Crystal  Space group  Method  Bulk modulus [GPa]  observed
wurtzite InN  P63mc  DFT-LDA  135  bulk modulus 139 GPa (wurtzite, X-ray)
MoTaV₂O₈  Cmmm, No. 65  SevenNet-0 (machine-learned potential)  184  -
GaAl3O6  R-3  SevenNet-l3i5 (machine-learned potential)  177  -
Ni₂CoB₃  Cmcm, No. 63  PET-OMat-S (machine-learned potential)  270  -